Computed values

[scalar-relativistic r2SCAN] an isolated pair of neutral Xe and Os atoms, lowest electronic state found: highest occupied orbital energy (0.9 Å apart) = -5.22 eV, highest occupied orbital energy (1 Å apart) = -5.39 eV, highest occupied orbital energy (1.1 Å apart) = -5.33 eV, highest occupied orbital energy (1.2 Å apart) = -4.82 eV, highest occupied orbital energy (1.3 Å apart) = -5.31 eV, highest occupied orbital energy (1.4 Å apart) = -5.13 eV
[scalar-relativistic r2SCAN] two-atom system of uncharged Ge and W in free space, lowest-energy electronic state found: highest occupied orbital energy (0.35 Å apart) = -5.68 eV, highest occupied orbital energy (0.4 Å apart) = -5.27 eV, highest occupied orbital energy (0.45 Å apart) = -5.20 eV, highest occupied orbital energy (0.5 Å apart) = -5.13 eV, highest occupied orbital energy (0.6 Å apart) = -5.59 eV, highest occupied orbital energy (0.7 Å apart) = -5.58 eV
[scalar-relativistic r2SCAN] an isolated pair of neutral Sc and Tc atoms, lowest electronic state found: highest occupied orbital energy (0.6 Å apart) = -3.39 eV, highest occupied orbital energy (0.7 Å apart) = -3.20 eV, highest occupied orbital energy (0.8 Å apart) = -3.70 eV, highest occupied orbital energy (0.9 Å apart) = -4.71 eV, highest occupied orbital energy (1 Å apart) = -5.75 eV, highest occupied orbital energy (1.1 Å apart) = -5.49 eV
[scalar-relativistic r2SCAN] an isolated pair of neutral K and Tl atoms, lowest electronic state found: highest occupied orbital energy (2.2 Å apart) = -2.71 eV, highest occupied orbital energy (2.4 Å apart) = -2.62 eV, highest occupied orbital energy (2.6 Å apart) = -2.54 eV, highest occupied orbital energy (2.8 Å apart) = -2.82 eV, highest occupied orbital energy (3 Å apart) = -2.67 eV
[scalar-relativistic r2SCAN] an isolated pair of neutral Al and Sb atoms, lowest electronic state found: highest occupied orbital energy (2 Å apart) = -5.38 eV, highest occupied orbital energy (2.2 Å apart) = -5.15 eV, highest occupied orbital energy (2.4 Å apart) = -4.87 eV
[scalar-relativistic r2SCAN] an isolated pair of neutral Kr and Xe atoms, lowest electronic state found: highest occupied orbital energy (1.3 Å apart) = -2.63 eV, highest occupied orbital energy (1.4 Å apart) = -2.78 eV, highest occupied orbital energy (1.5 Å apart) = -2.75 eV, highest occupied orbital energy (1.6 Å apart) = -2.70 eV, highest occupied orbital energy (1.8 Å apart) = -2.64 eV, highest occupied orbital energy (2 Å apart) = -3.47 eV
[scalar-relativistic r2SCAN] two-atom system of uncharged S and Ti in free space, lowest-energy electronic state found: highest occupied orbital energy (1.6 Å apart) = -3.64 eV, highest occupied orbital energy (1.8 Å apart) = -4.23 eV
[scalar-relativistic r2SCAN] an isolated pair of neutral F and Zn atoms, lowest electronic state found: highest occupied orbital energy (0.45 Å apart) = -3.26 eV, highest occupied orbital energy (0.5 Å apart) = -2.97 eV, highest occupied orbital energy (0.6 Å apart) = -2.56 eV, highest occupied orbital energy (0.7 Å apart) = -2.27 eV, highest occupied orbital energy (0.8 Å apart) = -1.97 eV, highest occupied orbital energy (0.9 Å apart) = -2.53 eV
[scalar-relativistic r2SCAN] an isolated pair of neutral F and Mg atoms, lowest electronic state found: highest occupied orbital energy (0.9 Å apart) = -3.75 eV, highest occupied orbital energy (1 Å apart) = -3.86 eV, highest occupied orbital energy (1.1 Å apart) = -4.18 eV, highest occupied orbital energy (1.2 Å apart) = -4.34 eV, highest occupied orbital energy (1.3 Å apart) = -4.47 eV, highest occupied orbital energy (1.4 Å apart) = -4.59 eV
[scalar-relativistic r2SCAN] two-atom system of uncharged Sn and Lu in free space, lowest-energy electronic state found: highest occupied orbital energy (2.6 Å apart) = -3.94 eV
[scalar-relativistic r2SCAN] two-atom system of uncharged V and Ge in free space, lowest-energy electronic state found: highest occupied orbital energy (0.25 Å apart) = -5.89 eV, highest occupied orbital energy (0.3 Å apart) = -5.41 eV, highest occupied orbital energy (0.35 Å apart) = -4.88 eV, highest occupied orbital energy (0.4 Å apart) = -6.32 eV, highest occupied orbital energy (0.45 Å apart) = -5.12 eV, highest occupied orbital energy (0.5 Å apart) = -4.24 eV
[scalar-relativistic r2SCAN] two-atom system of uncharged Cr and Cs in free space, lowest-energy electronic state found: highest occupied orbital energy (1.3 Å apart) = -3.16 eV, highest occupied orbital energy (1.4 Å apart) = -2.92 eV, highest occupied orbital energy (1.5 Å apart) = -2.62 eV, highest occupied orbital energy (1.6 Å apart) = -2.43 eV, highest occupied orbital energy (1.8 Å apart) = -2.78 eV, highest occupied orbital energy (2 Å apart) = -3.11 eV
[scalar-relativistic r2SCAN] two-atom system of uncharged La and Hf in free space, lowest-energy electronic state found: highest occupied orbital energy (1.5 Å apart) = -2.68 eV, highest occupied orbital energy (1.6 Å apart) = -2.78 eV, highest occupied orbital energy (1.8 Å apart) = -2.87 eV, highest occupied orbital energy (2 Å apart) = -2.59 eV, highest occupied orbital energy (2.2 Å apart) = -2.95 eV, highest occupied orbital energy (2.4 Å apart) = -2.96 eV
[scalar-relativistic r2SCAN] two-atom system of uncharged Ne and Pd in free space, lowest-energy electronic state found: highest occupied orbital energy (1.8 Å apart) = -4.17 eV, highest occupied orbital energy (2 Å apart) = -4.01 eV, highest occupied orbital energy (2.2 Å apart) = -3.93 eV, highest occupied orbital energy (2.4 Å apart) = -3.91 eV, highest occupied orbital energy (2.6 Å apart) = -3.95 eV
[scalar-relativistic r2SCAN] an isolated pair of neutral Se and Y atoms, lowest electronic state found: highest occupied orbital energy (2.2 Å apart) = -4.14 eV
[scalar-relativistic r2SCAN] two-atom system of uncharged As and Br in free space, lowest-energy electronic state found: highest occupied orbital energy (2 Å apart) = -5.24 eV, highest occupied orbital energy (2.2 Å apart) = -5.68 eV
[scalar-relativistic r2SCAN] two-atom system of uncharged Li and Mo in free space, lowest-energy electronic state found: highest occupied orbital energy (2.4 Å apart) = -3.51 eV
[scalar-relativistic r2SCAN] two-atom system of uncharged Na and Se in free space, lowest-energy electronic state found: highest occupied orbital energy (1.8 Å apart) = -4.90 eV, highest occupied orbital energy (2 Å apart) = -4.66 eV, highest occupied orbital energy (2.2 Å apart) = -4.50 eV
[scalar-relativistic r2SCAN] an isolated pair of neutral B and Ni atoms, lowest electronic state found: highest occupied orbital energy (1.4 Å apart) = -4.77 eV
[scalar-relativistic r2SCAN] two-atom system of uncharged He and Au in free space, lowest-energy electronic state found: highest occupied orbital energy (0.8 Å apart) = -3.68 eV, highest occupied orbital energy (0.9 Å apart) = -3.87 eV, highest occupied orbital energy (1 Å apart) = -4.11 eV, highest occupied orbital energy (1.1 Å apart) = -4.38 eV, highest occupied orbital energy (1.2 Å apart) = -4.67 eV, highest occupied orbital energy (1.3 Å apart) = -4.93 eV
[scalar-relativistic r2SCAN] two-atom system of uncharged Si and Fe in free space, lowest-energy electronic state found: highest occupied orbital energy (0.2 Å apart) = -4.71 eV, highest occupied orbital energy (0.25 Å apart) = -3.17 eV, highest occupied orbital energy (0.3 Å apart) = -5.55 eV, highest occupied orbital energy (0.35 Å apart) = -5.47 eV, highest occupied orbital energy (0.4 Å apart) = -5.23 eV, highest occupied orbital energy (0.45 Å apart) = -4.69 eV
[scalar-relativistic r2SCAN] two-atom system of uncharged Ca and Pb in free space, lowest-energy electronic state found: highest occupied orbital energy (2.2 Å apart) = -3.30 eV, highest occupied orbital energy (2.4 Å apart) = -3.76 eV, highest occupied orbital energy (2.6 Å apart) = -3.89 eV
[scalar-relativistic r2SCAN] two-atom system of uncharged O and Pd in free space, lowest-energy electronic state found: highest occupied orbital energy (0.5 Å apart) = -5.13 eV, highest occupied orbital energy (0.6 Å apart) = -5.36 eV, highest occupied orbital energy (0.7 Å apart) = -5.17 eV, highest occupied orbital energy (0.8 Å apart) = -5.07 eV, highest occupied orbital energy (0.9 Å apart) = -5.02 eV, highest occupied orbital energy (1 Å apart) = -4.87 eV
[scalar-relativistic r2SCAN] two-atom system of uncharged Na and Cu in free space, lowest-energy electronic state found: highest occupied orbital energy (0.45 Å apart) = -4.18 eV, highest occupied orbital energy (0.5 Å apart) = -3.85 eV, highest occupied orbital energy (0.6 Å apart) = -3.69 eV, highest occupied orbital energy (0.7 Å apart) = -3.51 eV, highest occupied orbital energy (0.8 Å apart) = -3.30 eV, highest occupied orbital energy (0.9 Å apart) = -3.35 eV